HSE06+D3(BJ) gives bromine incorporated on the oxygen sublattice in HHgOF (P2₁2₁2₁) (1-in-8 replacement) a theoretical width of the largest electronic gap close to EF of 2.006 eV and a theoretical occupied-unoccupied gap of 0.000 eV.